Computed values

Q: What does DFT (r2SCAN) give for a-Te41Ge27Se22Sb10 (remark: a learned potential made the glass)?
A: The static relative permittivity is 25.0.

Task: estimate the DFT (r2SCAN) result for a-S41Sb31Ge18Se10 (remark: a learned potential made the glass).
Answer: static relative permittivity 16.6

Task: estimate the DFT (r2SCAN) result for a-La2O3-HfO2-Ta2O5 (41.3 mol% HfO2 and 17.5 mol% Ta2O5, balance La2O3) (remark: a learned potential made the glass).
Answer: static relative permittivity 21.3

Task: estimate the DFT (r2SCAN) result for amorphous Ta64Hf29La7 oxide (remark: a learned potential made the glass).
Answer: static relative permittivity 18.2

Task: estimate the DFT (r2SCAN) result for a-Zn0.5In0.32Ga0.18O1.25 (remark: a learned potential made the glass).
Answer: static relative permittivity 13.8

Q: What does DFT (r2SCAN) give for amorphous Si85Sr15 oxynitride with 26% N (remark: a learned potential made the glass)?
A: The static relative permittivity is 6.58.

Q: What does DFT (r2SCAN) give for a-Ge0.2Se0.4S0.4 (remark: a learned potential made the glass)?
A: The static relative permittivity is 6.09.

Task: estimate the DFT (r2SCAN) result for a-Zr0.9Hf0.1O2 (remark: a learned potential made the glass).
Answer: static relative permittivity 25.3

Task: estimate the DFT (r2SCAN) result for a-Al2O3-HfO2-ZrO2 (42.6 mol% HfO2 and 10.3 mol% ZrO2, balance Al2O3) (remark: a learned potential made the glass).
Answer: static relative permittivity 12.6

Task: estimate the DFT (r2SCAN) result for a-SiO2-Al2O3-P2O5 (31.8 mol% Al2O3 and 3.4 mol% P2O5, balance SiO2) (remark: a learned potential made the glass).
Answer: static relative permittivity 5.26

Task: estimate the DFT (r2SCAN) result for amorphous Hf54Al28Si18 oxide (remark: a learned potential made the glass).
Answer: static relative permittivity 11.9

Task: estimate the DFT (r2SCAN) result for a-B2O3-K2O-SiO2-Al2O3 (33.6 mol% B2O3, 23 mol% K2O and 7.4 mol% Al2O3, balance SiO2) (remark: a learned potential made the glass).
Answer: static relative permittivity 5.17

Task: estimate the DFT (r2SCAN) result for a-HfO2-SiO2-Nb2O5 (23.6 mol% SiO2 and 2.6 mol% Nb2O5, balance HfO2) (remark: a learned potential made the glass).
Answer: static relative permittivity 13.8

Task: estimate the DFT (r2SCAN) result for a-Si0.66Al0.17Y0.17O0.75N0.72 (remark: a learned potential made the glass).
Answer: static relative permittivity 10.8

Task: estimate the DFT (r2SCAN) result for a-ZrO2-Al2O3-HfO2-SiO2 (29.2 mol% HfO2, 17 mol% Al2O3 and 16.4 mol% SiO2, balance ZrO2) (remark: a learned potential made the glass).
Answer: static relative permittivity 13.4

Q: What does DFT (r2SCAN) give for amorphous Si59N25H16 at 2.550 g/cm³ (remark: a learned potential made the glass)?
A: The static relative permittivity is 13.7.

Task: estimate the DFT (r2SCAN) result for a-Si0.9B0.1O0.13N1.21 (remark: a learned potential made the glass).
Answer: static relative permittivity 7.76

Q: What does DFT (r2SCAN) give for amorphous In52Ga39Zn9 oxide (remark: a learned potential made the glass)?
A: The static relative permittivity is 14.3.

Q: What does DFT (r2SCAN) give for a-In2O3-Ga2O3-ZnO-Al2O3 (19.8 mol% ZnO, 12.6 mol% Ga2O3 and 7.2 mol% Al2O3, balance In2O3) (remark: a learned potential made the glass)?
A: The static relative permittivity is 15.5.

Task: estimate the DFT (r2SCAN) result for a-Se29Sb28Te27Ge16 (remark: a learned potential made the glass).
Answer: static relative permittivity 33.3

Q: What does DFT (r2SCAN) give for a-Zr0.52Sr0.33La0.15O0.75N0.56 (remark: a learned potential made the glass)?
A: The static relative permittivity is 22.4.

Task: estimate the DFT (r2SCAN) result for a-Se68Ge16As9Si7 (remark: a learned potential made the glass).
Answer: static relative permittivity 7.58

Task: estimate the DFT (r2SCAN) result for a-Se34Ge22Sb22Te22 (remark: a learned potential made the glass).
Answer: static relative permittivity 25.9

Q: What does DFT (r2SCAN) give for a-SiO2-Al2O3 (29.9 mol% Al2O3, balance SiO2) (remark: a learned potential made the glass)?
A: The static relative permittivity is 5.62.

Q: What does DFT (r2SCAN) give for a-As50Se33Ge17 (remark: a learned potential made the glass)?
A: The static relative permittivity is 14.2.

Task: estimate the DFT (r2SCAN) result for amorphous Si89La11 oxynitride with 87% N (remark: a learned potential made the glass).
Answer: static relative permittivity 10.8

Q: What does DFT (r2SCAN) give for amorphous In75Sn13Ga12 oxide (remark: a learned potential made the glass)?
A: The static relative permittivity is 15.5.

Q: What does DFT (r2SCAN) give for a-Si0.69Mg0.31O0.46N0.82 (remark: a learned potential made the glass)?
A: The static relative permittivity is 9.29.

Task: estimate the DFT (r2SCAN) result for a-Si0.64Ca0.36O1.02N0.42 (remark: a learned potential made the glass).
Answer: static relative permittivity 8.90

Q: What does DFT (r2SCAN) give for a-Si0.9Ge0.1O2 (remark: a learned potential made the glass)?
A: The static relative permittivity is 3.76.

Q: What does DFT (r2SCAN) give for a-Se40Ge39Te21 (remark: a learned potential made the glass)?
A: The static relative permittivity is 14.9.

Task: estimate the DFT (r2SCAN) result for amorphous B49Al26Si25 oxide (remark: a learned potential made the glass).
Answer: static relative permittivity 4.97